First-principles data

| Compound | Case | Theory | Remark | Thermodynamic threshold energy at 0 K [eV] |
|---|---|---|---|---|
| gas-phase dissociative ionization e⁻ + P(NMe2)2 → P(NMe2) + NMe2⁺ + 2 e⁻ | - | r²SCAN-D4//ωB97X-D3(BJ) | not checked against measurements; a ground state's spin is unsure; the ion is taken intact, though it has a lower isomer | 11.24 |
| gas-phase dissociative ionization e⁻ + SiMe → Si + CH3⁺ + 2 e⁻ | - | ωB97M-V//ωB97X-D3(BJ) | not checked against measurements | 12.76 |
| gas-phase dissociative electron attachment e⁻ + SiMe2(OH) → SiMe(OH) + CH3⁻ | - | CCSD(T)//ωB97X-D3(BJ) | not checked against measurements | 2.12 |
| gas-phase dissociative ionization e⁻ + AlH(nPr) → AlH⁺ + nPr + 2 e⁻ | - | B2GP-PLYP-D3(BJ)//ωB97X-D3(BJ) | not checked against measurements | 9.86 |
| ion-pair process e⁻ + TiF4(OH2) → [TiF4]⁻ + [H2O]⁺ + e⁻ (gas phase) | - | PBE0-D3(BJ)//ωB97X-D3(BJ) | not checked against measurements | 11.27 |
| loss of neutral PH3 on electron ionization of gas-phase Ag(PH3) to leave Ag⁺ and 2 free electrons | - | ωB97M-V//ωB97X-D3(BJ) | not checked against measurements | 7.43 |
| O⁻ production by DEA to gas-phase SeO(OH) with Se(OH) as the neutral fragment | - | r²SCAN-D4//ωB97X-D3(BJ) | not checked against measurements | 2.85 |
| the gas-phase dissociative ionization e⁻ + Co(CO)2(NO)(PH3) → Co(CO)2(NO) + PH3⁺ + 2 e⁻ | - | ωB97M-V//ωB97X-D3(BJ) | not checked against measurements; spin-contaminated | 10.91 |
| gas-phase dissociative ionization e⁻ + ZnMe(CH2SiMe3) → ZnMe + CH2SiMe3⁺ (rearranged) + 2 e⁻ | - | B2GP-PLYP-D3(BJ)//ωB97X-D3(BJ) | not checked against measurements | 9.62 |
| dissociative electron attachment to gas-phase AsClBr yielding AsBr⁻ + Cl | - | PBE0-D3(BJ)//ωB97X-D3(BJ) | not checked against measurements | 1.85 |
| gas-phase dissociative electron attachment e⁻ + MoCl(NMe2) → Mo(NMe2)⁻ + Cl | - | B2GP-PLYP-D3(BJ)//ωB97X-D3(BJ) | not checked against measurements; spin-contaminated | 4.15 |
| Cl⁻ production by DEA to gas-phase CCl2BrI with CClBrI as the neutral fragment | - | CCSD(T)//ωB97X-D3(BJ) | not checked against measurements | -0.67 |
| gas-phase dissociative ionization e⁻ + C5Me5H → C5Me5 + H⁺ + 2 e⁻ | parent molecule: pentamethylcyclopentadiene | ωB97M-V//ωB97X-D3(BJ) | - | 16.74 |
| the gas-phase ion-pair formation e⁻ + SnMe(NH2)3 → Sn(NH2)3⁺ + CH3⁻ + e⁻ | - | ωB97M-V//ωB97X-D3(BJ) | not checked against measurements; a structure keeps a stray imaginary mode | 9.32 |
| Br⁻ production by DEA to gas-phase WCl2Br with WCl2 as the neutral fragment | - | ωB97M-V//ωB97X-D3(BJ) | not checked against measurements; a ground state's spin is unsure | 0.51 |
| dissociative electron attachment to gas-phase SnOCl2 yielding SnCl2⁻ + O | - | B2GP-PLYP-D3(BJ)//ωB97X-D3(BJ) | not checked against measurements | 0.70 |
| F⁻ formation from gaseous CoH2F by electron-induced ion-pair dissociation, leaving a rearranged CoH2⁺ fragment | - | r²SCAN-D4//ωB97X-D3(BJ) | not checked against measurements; a ground state's spin is unsure; a species has a lower, rearranged form | 8.02 |
| gas-phase ion-pair formation e⁻ + Se(iPr)2 → Se(iPr)⁻ + iPr⁺ + e⁻ | - | r²SCAN-D4//ωB97X-D3(BJ) | not checked against measurements | 7.92 |
| dissociative ionization of gaseous C2F6 into C2F5 + F⁺ + 2 e⁻ by electron impact | parent molecule: hexafluoroethane | r²SCAN-D4//ωB97X-D3(BJ) | - | 22.73 |
| O⁻ production by DEA to gas-phase MoOClBr with MoClBr as the neutral fragment | - | r²SCAN-D4//ωB97X-D3(BJ) | not checked against measurements | 5.27 |
| dissociative electron attachment to gas-phase SiF(NH2)3 yielding Si(NH2)3⁻ + F | - | PBE0-D3(BJ)//ωB97X-D3(BJ) | not checked against measurements | 6.17 |
| the gas-phase dissociative electron attachment e⁻ + OsOF3 → OsOF2⁻ + F | - | PBE0-D3(BJ)//ωB97X-D3(BJ) | not checked against measurements | 1.31 |
| the gas-phase dissociative ionization e⁻ + P(NMe2) → P⁺ + NMe2 + 2 e⁻ | - | PBE0-D3(BJ)//ωB97X-D3(BJ) | not checked against measurements | 13.32 |
| the gas-phase dissociative electron attachment e⁻ + BF3(py) → BF3⁻ + pyridine | py: pyridine | B2GP-PLYP-D3(BJ)//ωB97X-D3(BJ) | not checked against measurements | 1.58 |
| gas-phase ion-pair formation e⁻ + IrCp(CO)(py) → IrCp(CO)⁻ + pyridine⁺ + e⁻ | py: pyridine | PBE0-D3(BJ)//ωB97X-D3(BJ) | not checked against measurements | 9.24 |
| the gas-phase dissociative electron attachment e⁻ + BH(NMe2)2 → B(NMe2)2⁻ + H | - | r²SCAN-D4//ωB97X-D3(BJ) | not checked against measurements | 4.50 |
| dissociative electron ionisation of an isolated TeOF4 molecule into TeOF3⁺, atomic fluorine and 2 outgoing electrons | - | B2GP-PLYP-D3(BJ)//ωB97X-D3(BJ) | not checked against measurements; a ground state's spin is unsure | 14.06 |
| gas-phase ion-pair formation e⁻ + Ir(allyl)2 → Ir(allyl)⁺ + allyl⁻ + e⁻ | - | ωB97M-V//ωB97X-D3(BJ) | not checked against measurements | 10.05 |
| dissociative electron attachment to gas-phase ReCl4 yielding ReCl3⁻ + Cl | - | CCSD(T)//ωB97X-D3(BJ) | not checked against measurements; a ground state's spin is unsure | 0.59 |
| gas-phase dissociative electron attachment e⁻ + GeMe3(OCH2CF3) → GeMe3⁻ + OCH2CF3 | - | ωB97M-V//ωB97X-D3(BJ) | not checked against measurements | 2.95 |
| gas-phase ion-pair formation e⁻ + Al(SiMe3)Cl2 → Al(SiMe3)Cl⁺ (rearranged) + Cl⁻ + e⁻ | - | ωB97M-V//ωB97X-D3(BJ) | not checked against measurements; unsure, as CCSD(T) disagrees | 7.12 |
| dissociative electron ionisation of an isolated CrOF3 molecule into CrF3⁺, atomic oxygen and 2 outgoing electrons | - | ωB97M-V//ωB97X-D3(BJ) | not checked against measurements; unsure, as CCSD(T) disagrees | 14.85 |